Computed values

Crystal; Space group; Method; Result
Nb3 Pd2; I4/mmm; DFT (r2SCAN); "bare Drude plasma energy 5.83 eV; lowest bare plasma energy over all polarisations 5.13 eV; energy of the lowest plasmon mode 12.11 eV; −ε′/ε″ (633 nm) 0.37; solar-weighted absorptance of an optically thick sample 33 %; visible light transmittance of a 10 nm film 18 %"
Cu8 O17 Sr8; C2/m; DFT (r2SCAN); N(EF) 0.21 per eV per atom
O24 P6 Ta3 V1; P1; r²SCAN+U; "electron DOS effective mass 11 m_e; CB effective density of states at 300 K 8.9e+20 cm⁻³; energy distance to the next-lowest conduction band with the same spin orientation 0.48 eV; energy distance to the bottom of the conduction band of opposite spin 0.53 eV; hole DOS mass mdh 17 m_e; effective density of states for holes at T = 300 K 1.8e+21 cm⁻³"
Rb2UO2S2; C2/m; r²SCAN+rVV10; computed minimum vertical band gap in the presence of SOC 1.39 eV
Bi1 Hf1 Ni1; Pmma; r²SCAN+rVV10; average volume per atom 21.8 Å³/atom
Ca3Y2Mg4; P-3m1; DFT (r2SCAN); "optical reflectivity R at 450 nm 48 %; optical reflectivity R at 550 nm 54 %; optical reflectivity R at 633 nm 56 %; optical reflectivity R at 650 nm 56 %"
Ge1 In2 Na2 Se6; Cc; r²SCAN+rVV10; "number of electrons in occupied 4p states per Se atom 4.6; Se 4p-band center vs. VBM (occupied states) -1.65 eV"
Cs2 O12 Pa3 Pu1; R-3m; DFT (r2SCAN); average volume per atom 20.0 Å³/atom
Y3TaO7; P1; DFT (r2SCAN); "closest Ta–O contact distance 1.84 angstrom; closest Y–O contact distance 2.12 angstrom"
F5 O7 V6; P1; r²SCAN+U shifted to the HSE06 gap; "refractive index n at 22° from [100] (λ = 589 nm) 2.59; refractive index at 589 nm in a direction 28° from the b axis 2.62; refractive index at 589 nm at 17° to the c axis 2.87"
CaCe2I6; C2/m; r²SCAN+rVV10; "mh* along b 3.2 m_e; mh* (2° from c) 6.6 m_e"
Cs1 Fe1 N3 Pa1; P21/m; DFT (r2SCAN); "electric field gradient Vzz at Cs -14.9 ×10²¹ V/m²; ηQ(Cs) 0.31; modulus of the cesium nuclear quadrupole coupling e²Qq/h 1.23 MHz; highest Cs NQR frequency 0.262 MHz; electric field gradient Vzz at Fe 5.28 ×10²¹ V/m²; ηQ(Fe) 0.24"